DFT results

When W on Hf's site next to interstitial H in HfZrO4 (Pc) (polar orthorhombic phase, Hf and Zr in alternate (001) planes, charge +1, C1 symmetry, atom: the defect's H, with 1 O, 1 W and 1 Zr as neighbours) is calculated with r²SCAN, the single-atom spring constant k_max along the stiffest direction with all other atoms clamped is 44.4 eV/Å², the on-site force constant along the intermediate principal axis (all other atoms fixed) is 3.60 eV/Å², the minimum principal value of the onsite force-constant tensor Φ_ii (all other atoms clamped) is 2.24 eV/Å² and the H − D isotopic difference in harmonic zero-point vibrational energy (ZPVE) is 92 meV.
We ran r²SCAN on a defect pair of interstitial F and N at a substitutional site in Ge-I (at the measured lattice, charge 0, C1 but nearly Cs symmetry, atom: the defect's F, with 1 Ge as neighbours) (remark: the structure may be metastable in r2SCAN) and found that its single-atom spring constant k_max along the stiffest direction with all other atoms clamped is 22.1 eV/Å², its on-site force constant along the intermediate principal axis (all other atoms fixed) is 0.89 eV/Å² and its minimum principal value of the onsite force-constant tensor Φ_ii (all other atoms clamped) is 0.51 eV/Å².
When a defect pair of a N dopant on an O site and an Al dopant on an In site in c-In2O3 (charge +2, C1 symmetry, atom: the defect's N, with 1 O, 1 Al and 1 In as neighbours) is calculated with r²SCAN, the single-atom spring constant k_max along the stiffest direction with all other atoms clamped is 30.1 eV/Å², the on-site force constant along the intermediate principal axis (all other atoms fixed) is 15.8 eV/Å² and the minimum principal value of the onsite force-constant tensor Φ_ii (all other atoms clamped) is 4.24 eV/Å².
When a defect pair of antisite P on the In sublattice and a Mg dopant on an In site in cubic InP (F-43m) (charge 0, C1 symmetry, atom: the defect's P, with 4 P as neighbours) is calculated with r²SCAN (remark: further local modes may be missing), the single-atom spring constant k_max along the stiffest direction with all other atoms clamped is 10.4 eV/Å², the on-site force constant along the intermediate principal axis (all other atoms fixed) is 9.38 eV/Å² and the minimum principal value of the onsite force-constant tensor Φ_ii (all other atoms clamped) is 5.94 eV/Å².
When a defect pair of interstitial F and an Al dopant on a Si site in quartz (O2Si) (P3_221) (charge -1, C1 symmetry, atom: the defect's F, with 1 Si and 1 O as neighbours) is calculated with r²SCAN, the single-atom spring constant k_max along the stiffest direction with all other atoms clamped is 17.3 eV/Å², the on-site force constant along the intermediate principal axis (all other atoms fixed) is 7.74 eV/Å² and the minimum principal value of the onsite force-constant tensor Φ_ii (all other atoms clamped) is 3.57 eV/Å².
When a defect pair of interstitial C and Sn at a substitutional site in C (Fd-3m) (charge -2, Cs symmetry, atom: the defect's C, with 3 C and 1 Sn as neighbours) is calculated with r²SCAN (remark: the defect has a further local mode, which wasn't calculated), the single-atom spring constant k_max along the stiffest direction with all other atoms clamped is 103.7 eV/Å², the on-site force constant along the intermediate principal axis (all other atoms fixed) is 80.6 eV/Å² and the minimum principal value of the onsite force-constant tensor Φ_ii (all other atoms clamped) is 8.17 eV/Å².
We ran r²SCAN on O on C's site next to O on C's site in 3C-SiC (F-43m) (3C polytype, charge +2, Cs symmetry, atom: the defect's O with the shorter distance to its nearest Si, with 3 Si as neighbours) and found that its single-atom spring constant k_max along the stiffest direction with all other atoms clamped is 18.2 eV/Å², its on-site force constant along the intermediate principal axis (all other atoms fixed) is 17.5 eV/Å² and its minimum principal value of the onsite force-constant tensor Φ_ii (all other atoms clamped) is 6.03 eV/Å².
When a defect pair of a Fe dopant on a Ga site and a Be dopant on a Ga site in beta-Ga2O3 (C2/m) (charge +1, at a 4-fold site of Ga and a 6-fold site of Ga, C1 symmetry, atom: the defect's Be, with 3 O as neighbours) is calculated with r²SCAN, the single-atom spring constant k_max along the stiffest direction with all other atoms clamped is 21.6 eV/Å², the on-site force constant along the intermediate principal axis (all other atoms fixed) is 18.2 eV/Å² and the minimum principal value of the onsite force-constant tensor Φ_ii (all other atoms clamped) is 5.23 eV/Å².
We ran r²SCAN on a defect pair of interstitial H and a N vacancy in w-AlN (charge -1, C1 but nearly Cs symmetry, atom: the defect's H, with 3 Al as neighbours) and found that its single-atom spring constant k_max along the stiffest direction with all other atoms clamped is 16.9 eV/Å², its on-site force constant along the intermediate principal axis (all other atoms fixed) is 5.87 eV/Å², its minimum principal value of the onsite force-constant tensor Φ_ii (all other atoms clamped) is 4.57 eV/Å² and its H − D isotopic difference in harmonic zero-point vibrational energy (ZPVE) is 81 meV.
When Be on Al's site next to a vacancy of As in zinc-blende AlAs (F-43m) (charge 0, C3v symmetry, atom: the defect's Be, with 3 As as neighbours) is calculated with r²SCAN, the single-atom spring constant k_max along the stiffest direction with all other atoms clamped is 9.34 eV/Å², the on-site force constant along the intermediate principal axis (all other atoms fixed) is 9.34 eV/Å² and the minimum principal value of the onsite force-constant tensor Φ_ii (all other atoms clamped) is 2.77 eV/Å².